When O3-type NaCrS₂ (112̄0) (#166) (film 7.1 angstroms in thickness) is calculated with DFT (r2SCAN), the electron affinity χ is 4.0 eV.
When the (100) surface of ZnSiO3 (C2/m) (11.8 Å film) is calculated with DFT (LDA), the electron affinity χ is 5.4 eV.
We ran DFT-PBEsol on a thin (100)-oriented layer of LaSbTe (~9 Å thick, indexed on the ordered crystal's axes) and found that its electron affinity χ is 4.2 eV.
We ran DFT-PBEsol on the (010) surface of cotunnite-type CaH2 (Pnma) (3.5 Å film) and found that its electron affinity χ is 1.9 eV.
We ran DFT-PBE on Zn₃O₂S (1 0 0) (#44) (film 5.2 angstroms in thickness) and found that its electron affinity χ is 4.1 eV.
We ran DFT (LDA) on a free-standing 2D crystal of PbBr₂ (lead bromide) (#186) (2-layer) and found that its electron affinity χ is 4.7 eV.
We ran PBE+D3(BJ) on a sheet of HfZrSe4 (C2/m) (3 layers) and found that its electron affinity χ is 5.2 eV.
When ε-Lu₂S₃ (0001) (film 6.0 angstroms in thickness) is calculated with DFT-PBE, the electron affinity χ is 2.9 eV.
When PbSe (Fm-3m) is measured, the electron affinity is 4.2 eV. When the (001) surface of rock-salt PbSe (Fm-3m) (12.2 Å film) is calculated with DFT-PBEsol, the electron affinity χ is 3.6 eV.
When the (100) surface of Cd3Hg2Te5 (I-4m2) (9.2 Å film) is calculated with DFT-PBEsol, the electron affinity χ is 4.2 eV.
When a free-standing 2D crystal of SnGeH is calculated with PBE+SOC, the electron affinity χ is 3.8 eV.
We ran DFT (LDA) on a free-standing 2D crystal of ordered WS₀.₅Se₁.₅ (#31) (1 monolayer) (remark: doubtful) and found that its electron affinity χ is 3.9 eV.
When zinc-blende CuCl (1 1 0) (#216) (film 11.2 angstroms in thickness) is calculated with DFT-PBE, the electron affinity χ is 4.0 eV.
Experimentally, ZrO2 (phase not stated) has an electron affinity of 2.5 eV. When the (1 0 0) face of ZrO₂ (zirconium oxide) (#29) (film 10.5 angstroms in thickness) is calculated with DFT (LDA), the electron affinity χ is 4.2 eV.
When ordered Ga₀.₅Al₀.₅P₀.₅Sb₀.₅ (112̄0) (#156) (film 12.3 angstroms in thickness) is calculated with PBEsol+D3(BJ), the electron affinity χ is 4.1 eV.
We ran DFT-PBEsol on the (1 1 0) face of ZrSnS₄ (zirconium tin sulfide) (#74) (film 7.6 angstroms in thickness) and found that its electron affinity χ is 5.2 eV.